DFT results

Compound & Space group & System & Theory & Result \\
\hline
SrMg2Sb2 & P-3m1 & at 300 K & r2SCAN+rVV10 & a-axis κ$_{ph}$ within one 100 nm crystallite 5.3 W/(m·K); lattice contribution to the thermal conductivity along b within one grain of size 100 nm 5.3 W/(m·K); intragranular κ$_{lat}$ along the c axis (grain size 100 nm) 5.0 W/(m·K) \\
Cd2GeAs4 & Pnma & holes & HSE06 + spin-orbit coupling & absolute Seebeck coefficient S(T = 600 K) at doping level N = 1e+18 cm⁻³ 498 μV/K; absolute Seebeck coefficient S(T = 600 K) at doping level N = 1e+19 cm⁻³ 308 μV/K; absolute Seebeck coefficient S(T = 600 K) at doping level N = 1e+20 cm⁻³ 145 μV/K; absolute Seebeck coefficient S(T = 600 K) at doping level N = 1e+21 cm⁻³ 69 μV/K \\
Ba$_3$FeRu$_2$O$_9$ & P6$_3$/mmc & T = 300 K & r2SCAN+U & upper cut-off frequency enclosing 50% of the integrated spectral thermal conductivity κ(ω) 58 cm⁻¹; upper cut-off frequency enclosing 90% of the integrated spectral thermal conductivity κ(ω) 178 cm⁻¹ \\
CsMgSb & P4/nmm & - & r2SCAN+rVV10 & mean atomic volume 35.7 Å^3/atom \\